{"compound": "D022 VNi3", "space_group": "I4/mmm", "method": "r²SCAN", "remark": "without LO-TO splitting", "highest phonon wavenumber at q = 0 (without LO–TO splitting) [cm^-1]": 279}
{"compound": "monoclinic HfSnGe2O8", "space_group": "C2/m", "method": "r²SCAN", "remark": "doubtful: two programs disagree under PBEsol", "isotropic average of the lattice thermal conductivity tensor at 300 K [W/m-K]": 17.78}
{"compound": "cubic ScNbW4", "space_group": "F-43m", "system": "on the lattice of ScZrW4", "method": "DFT-LDA", "mean density of states in a window of roughly ±0.2 eV centred on E_F [states/eV per atom]": 0.409}
{"compound": "trigonal ordered Rb0.5K0.5Se0.5S0.5", "space_group": "P3m1", "system": "on the lattice of CsKSeS", "method": "r²SCAN", "mean nearest-neighbour distance [Å]": 2.859, "mean bond length between the Rb site and its 6 nearest neighbours [Å]": 3.656}
{"compound": "rhombohedral ordered In0.6Ga0.4As0.2Sb0.8", "space_group": "R3m", "method": "r²SCAN", "formation enthalpy [eV atom⁻¹]": -0.24}
{"compound": "tetragonal BaCdIn3", "space_group": "I4mm", "method": "WC", "mean density of states in a window of roughly ±0.2 eV centred on E_F [states/eV per atom]": 0.394}
{"compound": "K3TlF4", "space_group": "Pm-3m", "method": "rev-vdW-DF2", "remark": "doubtful: it includes the strain energy of another functional's geometry", "formation enthalpy [eV atom⁻¹]": -2.60}
{"compound": "tetragonal Zr2TiAu", "space_group": "P4/mmm", "method": "GGA-PBEsol", "density [g/cm3]": 9.160, "mean nearest-neighbour distance [Å]": 2.970, "lattice constant a [Å]": 3.116, "c-axis lattice parameter [Å]": 7.979, "mean bond length between the Au site and its 12 nearest neighbours [Å]": 3.017}